DFT results

HSE run on SrRh2(SeO3)4 (space group #10) finished: computed least direct gap = 3.32 eV, computed band gap with spin-orbit coupling = 3.25 eV